Simulation summary

- substitutional Cu on the Si site with added H near the SiO2/Si(001) interface, 3.6 Å deep in Si, measured from interface 1: r2SCAN (remark: one site in one model; one charge is only metastable; not checked against measurements) transition level above valence band of Si (-1/-2) 0.91 eV